{"compound": "HfZr3S8", "space_group": "P-43m, No. 215", "method": "PBEsol", "V/N [Å³/atom]": 19.9}
{"compound": "Sn3SiC2", "space_group": "P3m1, No. 156", "system": "at 3 GPa", "method": "PET-MAD-S 1.6 (machine-learned potential)", "V/N [Å³/atom]": 18.2}
{"compound": "HfTa2Nb3C6", "space_group": "Cm, No. 8", "system": "-3% biaxial strain in the (100) plane", "method": "PBEsol", "V/N [Å³/atom]": 10.7}
{"compound": "WHfSe2Te2", "space_group": "P-6m2, No. 187", "method": "vdW-DF-C09", "V/N [Å³/atom]": 23.5}